Simulation summary

We ran PBEsol on TaV3Pt4Al4 (space group P-43m) and found that its transverse speed of sound in a polycrystal is 2.641 km/s and its elastic Debye temperature is 342.9 K.
When Sr2PtO4 (space group Cmmm) is calculated with PBEsol, the transverse speed of sound in a polycrystal is 2.660 km/s and the elastic Debye temperature is 347.4 K.
When B2NP (space group P3m1) is calculated with N12, the transverse speed of sound in a polycrystal is 7.657 km/s and the elastic Debye temperature is 1230 K.
When SrMg4AsP7 (space group P1) is calculated with PET-OMAD-S (machine-learned potential), the transverse speed of sound in a polycrystal is 3.549 km/s and the elastic Debye temperature is 433.4 K.
When Na4LiI5 (space group Immm) is calculated with PBEsol, the transverse speed of sound in a polycrystal is 1.597 km/s and the elastic Debye temperature is 167.6 K.
We ran MACE-MPA-0 (machine-learned potential) on Cu2PbGe3As6 (space group P1) and found that its transverse speed of sound in a polycrystal is 1.692 km/s and its elastic Debye temperature is 196.9 K.
When InBAl6N8 (space group P3m1) is calculated with PBEsol, the transverse speed of sound in a polycrystal is 3.951 km/s and the elastic Debye temperature is 604.8 K.
We ran PBEsol on SnSi9 (space group Imm2) and found that its transverse speed of sound in a polycrystal is 4.346 km/s and its elastic Debye temperature is 518.0 K.
We ran HSE06 on MgAgPdAu (space group Pmmm) and found that its transverse speed of sound in a polycrystal is 2.074 km/s and its elastic Debye temperature is 271.2 K.
We ran PET-OMat-S (machine-learned potential) on HfZrCrMo3 (space group R3m) and found that its transverse speed of sound in a polycrystal is 2.447 km/s and its elastic Debye temperature is 316.3 K.
We ran PET-OMAD-S (machine-learned potential) on PdPt2In3 (space group P-3m1) and found that its transverse speed of sound in a polycrystal is 1.407 km/s and its elastic Debye temperature is 183.2 K.
We ran PBEsol on InAl4As4Sb (space group I-4m2) and found that its transverse speed of sound in a polycrystal is 2.815 km/s and its elastic Debye temperature is 319.1 K.
When Mg2La4TlGaN2 (space group I4/mmm) is calculated with PBEsol, the transverse speed of sound in a polycrystal is 2.610 km/s and the elastic Debye temperature is 304.8 K.
We ran MACE-MPA-0 (machine-learned potential) on Sc6NiPd2Zn3 (space group Cmmm) and found that its transverse speed of sound in a polycrystal is 2.646 km/s and its elastic Debye temperature is 334.7 K.
We ran PET-MAD-S 1.6 (machine-learned potential) on Ca2Cu4Se3S (space group Cm) and found that its transverse speed of sound in a polycrystal is 2.334 km/s and its elastic Debye temperature is 291.7 K.
We ran PBEsol on SnGeSi2O8 (space group C2/m) and found that its transverse speed of sound in a polycrystal is 5.088 km/s and its elastic Debye temperature is 801.9 K.